surface reaction HF_ad → F_ad + H_ad on Mo(110) in the presence of 11.6 preadsorbed C per nm², 1.12 nm² cell by harmonic transition-state theory on RPBE//rev-vdW-DF2 (remark: the surface itself rearranges; the layer rearranges into a lower form than its reference; the layer has a lower arrangement that the search missed; counts from the reactant's rearranged layer; the search may have missed a lower arrangement of the layer; may include a further rebuilding of the surface) → log10(k<sub>rev</sub>/s⁻¹) at 300 °C, per site at unit coverages -6.1